{"formula": "bare Ni(111) surface", "case": "ordered monolayer of the thiol C8H18S (R-SH → RS* + ½ H2, R = octyl), grafting density 4.81 molecules/nm², 1 per simulation cell", "xc": "BEEF-vdW on rev-vdW-DF2 geometries", "remark": "not checked against measurements; uncertain by about 0.2 μB", "change in the ferromagnetic slab's spin moment on coating [μB per molecule]": -0.4}
{"formula": "bare Co(0001) surface", "case": "ordered monolayer of the phosphonic acid C11H26NO3P (R-PO(OH)2 → RPO3H* + ½ H2, R = 11-aminoundecyl), grafting density 4.76 molecules/nm², 1 per simulation cell", "xc": "r2SCAN+rVV10 on rev-vdW-DF2 geometries", "remark": "not checked against measurements; uncertain by about 0.2 μB", "change in the ferromagnetic slab's spin moment on coating [μB per molecule]": 0.3}